DFT results

Compound & Case & Method & Remark & Thermochemical threshold energy at 0 K [eV] \\
\hline
dissociation of an isolated PCl$_2$(SH) molecule into PCl(SH) and Cl⁻ upon capture of a free electron & - & B2GP-PLYP-D3(BJ)//ωB97X-D3(BJ) & not checked against measurements & -0.35 \\
gas-phase dissociative ionization e⁻ + BCl2(NEtMe) → BCl2⁺ + NEtMe + 2 e⁻ & - & ωB97M-V//ωB97X-D3(BJ) & not checked against measurements & 12.60 \\
the gas-phase dissociative ionization e⁻ + ReOBr → ReO⁺ + Br + 2 e⁻ & - & PBE0-D3(BJ)//ωB97X-D3(BJ) & not checked against measurements; a ground state's spin is unsure & 12.54 \\
F⁺ fragment ion production via e⁻ + MoHF$_4$ → MoHF$_3$ + F⁺ + 2e⁻ in the gas phase & - & B2GP-PLYP-D3(BJ)//ωB97X-D3(BJ) & not checked against measurements & 21.20 \\
gas-phase ion-pair formation e⁻ + SiF4(NHMe2) → SiF4⁻ + HNMe2⁺ + e⁻ & - & r2SCAN-D4//ωB97X-D3(BJ) & not checked against measurements & 8.72 \\
gas-phase dissociative ionization e⁻ + ZrCl3(dmp) → ZrCl3⁺ + dmp + 2 e⁻ & dmp: 3-dimethylaminopropyl & B2GP-PLYP-D3(BJ)//ωB97X-D3(BJ) & not checked against measurements & 11.73 \\
the gas-phase dissociative electron attachment e⁻ + MeNHNH2 → CH3NNH2 + H⁻ & parent molecule: methylhydrazine & B2GP-PLYP-D3(BJ)//ωB97X-D3(BJ) & not checked against measurements & 2.71 \\
gas-phase dissociative electron attachment e⁻ + GaCl2(OiPr) → GaCl(OiPr) + Cl⁻ & - & PBE0-D3(BJ)//ωB97X-D3(BJ) & not checked against measurements & 0.61 \\